formula & case & method & remark & result \\
\hline
organosilicate glass (SiCOH) with one methyl group to three Si (modelled as Si30C10O55H30) & one CH4 molecule, at one cell's bottleneck, centred 1.16 Å from the nearest atom of the undisturbed glass, closest contact H to H 2.15 Å, at the transition state & r2SCAN+rVV10 & the glass is a bond-switching model & net molecular charge (Bader) 0.00 e; r$_{max}$ (longest bond in the molecule) 1.092 Å; Δr$_{max}$ of the host atoms 1.74 Å; E$_{strain}$ (glass) 0.68 eV \\
densified amorphous SiO2 & one HF molecule, at one cell's bottleneck, in a ring of 10 Si and 10 O atoms, centred 1.87 Å from the nearest atom of the undisturbed glass, closest contact H to O 1.58 Å, at the transition state & r2SCAN+rVV10 & the glass is a bond-switching model & net molecular charge (Bader) -0.05 e; molecular bond distance d$_{mol}$ 0.960 Å; Δr$_{max}$ of the host atoms 0.61 Å; E$_{strain}$ (glass) 0.67 eV \\
non-crystalline SiCN hydrogenated to 21 at.% H (cell formula Si$_{46}$N$_{32}$C$_{26}$H$_{28}$) & one CH4 molecule, energetically preferred site in one glass model, centered 2.16 Å from the nearest atom of the unperturbed network, closest approach H–H at 1.79 Å, guest at rest & r2SCAN+rVV10 & the glass is a bond-switching model; for the intact gas, which may also react with the glass & net molecular charge (Bader) -0.02 e; r$_{max}$ (longest bond in the molecule) 1.089 Å; Δr$_{max}$ of the host atoms 0.25 Å; E$_{strain}$ (glass) 0.08 eV \\
borophosphosilicate glass with three B and two P to 14 Si (modelled as Si28B6P4O75) & one H2 molecule, at one cell's lowest site, centred 2.86 Å from the nearest atom of the undisturbed glass, closest contact H to B 2.84 Å, at rest & r2SCAN+rVV10 & the glass is a bond-switching model & net molecular charge (Bader) 0.00 e; molecular bond distance d$_{mol}$ 0.746 Å; Δr$_{max}$ of the host atoms 0.02 Å; E$_{strain}$ (glass) 0.00 eV \\
fluorosilicate glass (SiOF) with 7% F (modelled as Si36F8O68) & one NO molecule, at one cell's bottleneck, centred 2.49 Å from the nearest atom of the undisturbed glass, closest contact N to F 2.58 Å, at the transition state & r2SCAN+rVV10 & the glass is a bond-switching model; the search can miss sites where the gas takes an electron or reacts & net molecular charge (Bader) 0.00 e; on-molecule spin as a fraction of the free-molecule spin (S/S$_{free}$) 0.97; molecular bond distance d$_{mol}$ 1.166 Å; Δr$_{max}$ of the host atoms 0.62 Å; E$_{strain}$ (glass) 0.10 eV \\
amorphous SiBCN with 8% H (modelled as Si28B24N54C8H10) & one CH4 molecule, at one cell's lowest site, centred 3.09 Å from the nearest atom of the undisturbed glass, closest contact H to H 2.58 Å, at rest & r2SCAN+rVV10 & the glass is a bond-switching model; for the intact gas, which may also react with the glass & net molecular charge (Bader) -0.01 e; r$_{max}$ (longest bond in the molecule) 1.095 Å; Δr$_{max}$ of the host atoms 0.02 Å; E$_{strain}$ (glass) 0.00 eV \\
phosphosilicate glass with one P to eight Si (modelled as Si32P4O74) & one NH3 molecule, at one cell's bottleneck, in a ring of 8 Si and 8 O atoms, centred 1.89 Å from the nearest atom of the undisturbed glass, closest contact H to O 1.95 Å, at the transition state & r2SCAN+rVV10 & the glass is a bond-switching model; a lower path may be missing & net molecular charge (Bader) 0.04 e; r$_{max}$ (longest bond in the molecule) 1.021 Å; Δr$_{max}$ of the host atoms 0.80 Å; E$_{strain}$ (glass) 1.11 eV \\
non-crystalline SiOCN with 11 atom % H (represented by Si$_{40}$O$_{40}$N$_{18}$C$_{10}$H$_{14}$) & one CH4 molecule, at one cell's bottleneck, in a ring of 11 Si, 2 C, 2 N and 7 O atoms, centred 2.29 Å from the nearest atom of the undisturbed glass, closest contact H to H 1.88 Å, at the transition state & r2SCAN+rVV10 & the glass is a bond-switching model & net molecular charge (Bader) 0.02 e; r$_{max}$ (longest bond in the molecule) 1.091 Å; Δr$_{max}$ of the host atoms 0.22 Å; E$_{strain}$ (glass) 0.13 eV \\
amorphous Si4O5N2 & one triplet O2 molecule, at one cell's lowest site, centred 2.69 Å from the nearest atom of the undisturbed glass, closest contact O to O 2.77 Å, at rest & r2SCAN+rVV10 & a learned potential made the glass; the search can miss sites where the gas takes an electron or reacts & net molecular charge (Bader) -0.02 e; on-molecule spin as a fraction of the free-molecule spin (S/S$_{free}$) 0.99; molecular bond distance d$_{mol}$ 1.224 Å; Δr$_{max}$ of the host atoms 0.08 Å; E$_{strain}$ (glass) 0.02 eV \\
methyl-terminated OSG (SiCOH) with Me/Si = 1.0 (Si$_{22}$C$_{22}$O$_{33}$H$_{66}$ cell) & one CO2 molecule, static geometry at the minimum-energy site of one simulation cell, centre 2.34 Å from the closest atom of the guest-free glass, closest contact O···H = 2.45 Å & r2SCAN+rVV10 & the glass is a bond-switching model & net molecular charge (Bader) -0.03 e; r$_{max}$ (longest bond in the molecule) 1.170 Å; Δr$_{max}$ of the host atoms 0.53 Å; E$_{strain}$ (glass) 0.05 eV \\
amorphous-phase HfSiO$_4$ & one H2O molecule, static geometry at the minimum-energy site of one simulation cell, centre 2.5 Å from the closest atom of the guest-free glass, closest contact H···O = 1.63 Å & r2SCAN+rVV10 & a learned potential made the glass; for the intact gas, which may also react with the glass & net molecular charge (Bader) 0.02 e; r$_{max}$ (longest bond in the molecule) 0.993 Å; Δr$_{max}$ of the host atoms 0.28 Å; E$_{strain}$ (glass) 0.32 eV \\
amorphous SiN:H network in which H makes up 20% of the atoms (Si$_{44}$N$_{62}$H$_{26}$ cell) & one H2O molecule, bottleneck of one cell, centre to nearest atom in the undisturbed glass: 0.62 Å, closest contact: H–H 1.40 Å, transition state & r2SCAN+rVV10 & the glass is a bond-switching model; for the intact gas, which may also react with the glass & net molecular charge (Bader) -0.04 e; r$_{max}$ (longest bond in the molecule) 0.986 Å; Δr$_{max}$ of the host atoms 1.75 Å; E$_{strain}$ (glass) 2.06 eV \\
hydrogenated amorphous silicon, with 10% H (modelled as H12Si108) & one NO molecule, at one cell's lowest site, centred 2.51 Å from the nearest atom of the undisturbed glass, closest contact N to H 2.36 Å, at rest & r2SCAN+rVV10 & a learned potential made the glass; the search can miss sites where the gas takes an electron or reacts; for the intact gas, which may also react with the glass & net molecular charge (Bader) -0.08 e; on-molecule spin as a fraction of the free-molecule spin (S/S$_{free}$) 0.97; molecular bond distance d$_{mol}$ 1.170 Å; Δr$_{max}$ of the host atoms 0.12 Å; E$_{strain}$ (glass) 0.01 eV \\
amorphous Si$_{40}$C$_{44}$H$_{60}$ (SiC:H, [H] = 42 at.%) & one N2 molecule, static geometry at the minimum-energy site of one simulation cell, centre 2.27 Å from the closest atom of the guest-free glass, closest contact N···H = 2.29 Å & r2SCAN+rVV10 & the glass is a bond-switching model & net molecular charge (Bader) -0.07 e; molecular bond distance d$_{mol}$ 1.114 Å; Δr$_{max}$ of the host atoms 0.16 Å; E$_{strain}$ (glass) 0.06 eV \\
hydrogenated amorphous silicon carbonitride (SiCN:H) with 39% H (modelled as Si36N22C28H54) & one HCl molecule, at one cell's lowest site, centred 2.79 Å from the nearest atom of the undisturbed glass, closest contact H to H 1.54 Å, at rest & r2SCAN+rVV10 & the glass is a bond-switching model; for the intact gas, which may also react with the glass & net molecular charge (Bader) -0.05 e; molecular bond distance d$_{mol}$ 1.312 Å; Δr$_{max}$ of the host atoms 0.07 Å; E$_{strain}$ (glass) 0.02 eV \\
porous organosilicate glass (SiCOH) with a CH3:Si ratio of 2:3 (Si$_{27}$C$_{18}$O$_{45}$H$_{54}$ model) & one H2O molecule, static geometry at the minimum-energy site of one simulation cell, centre 2.69 Å from the closest atom of the guest-free glass, closest contact H···O = 1.99 Å & r2SCAN+rVV10 & the glass is a bond-switching model & net molecular charge (Bader) -0.03 e; r$_{max}$ (longest bond in the molecule) 0.972 Å; Δr$_{max}$ of the host atoms 0.17 Å; E$_{strain}$ (glass) 0.04 eV \\
amorphous-phase Ta$_2$O$_5$ & one H2O molecule, static geometry at the minimum-energy site of one simulation cell, centre 2.19 Å from the closest atom of the guest-free glass, closest contact H···O = 2.04 Å & r2SCAN+rVV10 & a learned potential made the glass; for the intact gas, which may also react with the glass & net molecular charge (Bader) 0.05 e; r$_{max}$ (longest bond in the molecule) 0.982 Å; Δr$_{max}$ of the host atoms 0.44 Å; E$_{strain}$ (glass) 0.62 eV \\
hydrogenated amorphous carbon (a-C:H, 36 at.% H, C$_{96}$H$_{54}$ cell) & one NO molecule, at the TS in the bottleneck ring (21 C) of one supercell, centered 1.29 Å from the nearest atom of the undistorted network, nearest contact 2.07 Å (O–H) & r2SCAN+rVV10 & the glass is a bond-switching model; the search can miss sites where the gas takes an electron or reacts & net molecular charge (Bader) -0.17 e; on-molecule spin as a fraction of the free-molecule spin (S/S$_{free}$) 0.97; molecular bond distance d$_{mol}$ 1.181 Å; Δr$_{max}$ of the host atoms 0.85 Å; E$_{strain}$ (glass) 0.53 eV \\
Si$_{32}$C$_{16}$O$_{48}$H$_{32}$ supercell representing OSG (SiCOH) with one CH$_2$ bridge per three oxygen bridges & one triplet O2 molecule, static geometry at the minimum-energy site of one simulation cell, centre 2.69 Å from the closest atom of the guest-free glass, closest contact O···H = 2.76 Å & r2SCAN+rVV10 & the glass is a bond-switching model; the search can miss sites where the gas takes an electron or reacts & net molecular charge (Bader) -0.02 e; on-molecule spin as a fraction of the free-molecule spin (S/S$_{free}$) 0.99; molecular bond distance d$_{mol}$ 1.224 Å; Δr$_{max}$ of the host atoms 0.06 Å; E$_{strain}$ (glass) 0.00 eV \\